- Ga₃In₄As₇ (#160), R3m order with 29% unlike pairs: PET-OMAD-S+D3(BJ) (machine-learned potential) lowest optical phonon at the zone centre (negative if imaginary) 24.93 cm⁻¹
- AlTlPAs (#156): PET-MAD-S 1.6+D3(BJ) (machine-learned potential) lowest optical phonon at the zone centre (negative if imaginary) 54.22 cm⁻¹